Computed values

Task: estimate the r²SCAN+rVV10 result for hexafluorobutadiene adsorbed on bare TiN(100) (molecular adsorbate, areal density 0.86 nm⁻²) (remark: partly dissociated, with a bond stretched by over 18%; at best metastable, as a reacted form is lower in r2SCAN+rVV10).
Answer: shortest interfacial C-Ti bond, adsorbate C to substrate Ti 2.26 Å, shortest interfacial F-Ti bond, adsorbate F to substrate Ti 2.19 Å, largest change in carbon-fluorine bond length on adsorption 0.248 Å and largest change in d(C–C) from the free to the adsorbed molecule 0.148 Å